Computed values

Ag5Au7Sb4O16 [P2]; PBEsol; average DOS within approximately ±0.4 eV of the Fermi level 0.195 states/eV per atom
Ni7AuSn8 intermetallic [P-3m1]; revTPSS; average DOS within approximately ±0.4 eV of the Fermi level 0.477 states/eV per atom